## K3Ta2NbO9 (P4/mmm), +4.5% shear strain between [100] and [001]
DFT (PBEsol) results
mean electron mass: 0.40 electron masses

## TlNaH2O2 (Pm)
DFT (PBEsol) results
mean electron mass: 0.59 electron masses